First-principles data

crystal & case & method & remark & E_4 + E_2 − E$_N$ (adsorbed clusters, N the total number of atoms) [eV] \\
\hline
a 6-atom Ag cluster on Mo(110), with half a layer of O in threefold hollows (2×1) & lowest form found, unreacted with the surface & r2SCAN+rVV10 & this method missed its lab check; a larger cell may hold a lower, longer shape; rests on an intact structure that is metastable against reacting with the surface; the flat form isn't level & -0.01 \\